Computed values

* D03 Fe$_3$Ga, Sn atom occupying a Ga lattice site ($\mathrm{Sn_{Ga}}$), 25% Sn substitution: HISS (remark: doubtful: the cells may be in different spin or electronic states, so their differences needn't come from the stated change) density of states within about 0.4 eV of the Fermi energy 0.389 states/eV per atom, spin polarization P close to the Fermi level -39.66 %, total spin moment per cell 33.94 Bohr magnetons, largest on-site spin moment 3.318 Bohr magnetons
* calcium indium oxide Ca$_6$In$_2$O in Fm-3m: PBEsol (remark: doubtful) density of states within about 0.4 eV of the Fermi energy 0.714 states/eV per atom
* vanadium rhodium silicide V$_6$RhSi in Pm-3: HISS density of states within about 0.4 eV of the Fermi energy 0.656 states/eV per atom
* W$_3$VS$_7$Te in P3m1, neutral vacant W site ($\mathrm{Va_{W}}$) (site 3 of 3), supercell size: 36 atoms: MS0 density of states within about 0.4 eV of the Fermi energy 0.159 states/eV per atom, spin polarization P close to the Fermi level -30.55 %, total spin moment per cell 3.009 Bohr magnetons, largest on-site spin moment 0.944 Bohr magnetons
* Sr2Ti2O5 in P4/mmm, neutral O vacancy (site 1 of 2), 36-atom cell: PBEsol (remark: doubtful: the cell isn't fully relaxed) density of states within about 0.4 eV of the Fermi energy 0.365 states/eV per atom
* zirconium tantalum tungsten carbide Zr$_3$TaWC$_5$ in Cm, neutral Ta on the Zr site ($\mathrm{Ta_{Zr}}$) (site 3 of 3), supercell size: 30 atoms: r2SCAN+SOC density of states within about 0.4 eV of the Fermi energy 0.257 states/eV per atom
* Ta$_3$MoAs$_4$P$_4$ in Cm, neutral vacant Ta site ($\mathrm{Vac_{Ta}}$) (next to 5 As, 3 P and 3 Ta), supercell size: 36 atoms: HSE06 density of states within about 0.4 eV of the Fermi energy 0.248 states/eV per atom
* barium scandium oxide BaScO$_3$ in Pm-3m: PBEsol density of states within about 0.4 eV of the Fermi energy 0.991 states/eV per atom
* niobium oxide Nb$_4$O$_5$ in P4$_2$/nmc, Se atom occupying an O lattice site ($\mathrm{Se_{O}}$) (site 1 of 2), 1 in every 20 substituted: HSE06 density of states within about 0.4 eV of the Fermi energy 0.181 states/eV per atom
* N4NbTiW2 in Amm2, neutral point defect N_{i}, supercell of 24 atoms: HSE06 density of states within about 0.4 eV of the Fermi energy 0.158 states/eV per atom
* silver aluminum telluride Ag$_2$AlTe$_3$ in Cc, Sb atom occupying a Te lattice site ($\mathrm{Sb_{Te}}$) (site 3 of 3), 1 in every 18 substituted: r2SCAN+SOC (remark: doubtful: the cells may differ in a second way, such as a distortion that only some of them made, so their differences needn't come from the stated change) density of states within about 0.4 eV of the Fermi energy 0.271 states/eV per atom
* Mg2AuZn3 in R-3m, Pb substituting for Mg, 12.5% Pb: PBEsol (remark: doubtful) density of states within about 0.4 eV of the Fermi energy 0.284 states/eV per atom